First-principles data

gaseous Mo(NtBu)2Me, name: bis(tert-butylimido)(methyl)molybdenum | ωB97X-D3(BJ) | zero-point energy EZP 7.889 eV
gaseous IrCl(CO)3, name: tricarbonylchloroiridium | ωB97X-D3(BJ) | zero-point energy EZP 0.732 eV | min. harmonic vib. freq. 44 1/cm | maximum harmonic wavenumber ν̃_max 2280 1/cm
gaseous SiCl(OMe)3⁺, doublet, cation of: chlorotrimethoxysilane | ωB97X-D3(BJ) | zero-point energy EZP 3.493 eV
gaseous SiCl(NH3), name: amminechlorosilicon | ωB97X-D3(BJ) | zero-point energy EZP 1.098 eV | min. harmonic vib. freq. 128 1/cm | maximum harmonic wavenumber ν̃_max 3606 1/cm